First-principles data

At the DD-PBE0 on HSE06 geometries level, a nearest-neighbor N_O–Ta_Hf pair in ferroelectric orthorhombic HfO₂ (charge +1, spin 1/2, on the O site with 3 Hf at a mean 2.10 Å, about C1 symmetry, nucleus: Hf with 6 O at 2.03 to 2.24 Å and 1 N at 2.25 Å, 2.25 Å from the atom with the most spin) (remark: hardly checked against measurements for such a metal; the electron may be partly the host's own; the isotropic part lacks core polarization) shows an isotropic hyperfine coupling constant of ¹⁷⁷Hf of -14.4 MHz and a dipolar ¹⁷⁷Hf hyperfine coupling constant T (A∥ = a_iso + 2T) of -0.56 MHz.